According to PBEsol, Ge<sub>5</sub>SiN<sub>8</sub> (Pm, no. 6) (-1% biaxial strain in the (100) plane) has an a of 8.004 angstrom, a unit cell dimension b of 3.024 angstrom, a c-axis lattice parameter of 7.908 angstrom, a crystallographic density D<sub>x</sub> of 5.014 g/cm³, an average nearest-neighbour interatomic distance of 1.800 angstrom and a min. N–1NN distance of 1.734 angstrom.